Simulation summary

[r2SCAN+D3(BJ)] Y3Sc2Al2N7 (I4/mmm): volume = 12.1 Å³/atom
[Stillinger-Weber (force field)] Cd5Zn3Se4Te4 (R3m): elastic constant C44 = 21.28 GPa, Poisson's ratio (Hill average) = 0.303, longitudinal speed of sound in a polycrystal = 3.762 km/s, transverse speed of sound in a polycrystal = 2.000 km/s, elastic Debye temperature = 217.8 K
[GGA-PBEsol] Ag2CuAsSe4 (I-4): elastic constant C44 = 18.07 GPa, Poisson's ratio (Hill average) = 0.392, longitudinal speed of sound in a polycrystal = 3.709 km/s, transverse speed of sound in a polycrystal = 1.563 km/s, elastic Debye temperature = 183.3 K
[evGW0@PBEsol] SrLa2O2F4 (I4/mmm): theoretical band gap = 5.55 eV
[MACE-MPA-0 (machine-learned potential)] V2Fe (P-3m1): shear modulus (Hill average) = 77.44 GPa, Young's modulus (Hill average) = 207.6 GPa, elastic constant C11 = 318.4 GPa, elastic constant C12 = 168.8 GPa, elastic constant C13 = 161.7 GPa, elastic constant C33 = 333.2 GPa
[GGA-PBEsol] ordered PtSi0.75Ge0.25 (Pm), -3% uniaxial strain along [001], other dimensions held (remark: without LO-TO splitting): highest zone-center phonon frequency = 413 cm-1
[LDA] BaAl2SiSn (P3m1): theoretical band gap = 0.00 eV
[r2SCAN+rVV10+SOC] ZnNS3 (C2/m): formation energy = 0.05 eV/atom
[PET-OMat-S (machine-learned potential)] Os6AlSi (P4/mmm): volume = 14.2 Å³/atom
[GGA-PBEsol] GaAsSSe3 (P1): theoretical band gap = 0.64 eV
[mTASK] KTaAs2 (I-42d): theoretical band gap = 0.97 eV
[r²SCAN] BaCF (C2/m), -1.2% biaxial strain in the (001) plane: volume = 21.3 Å³/atom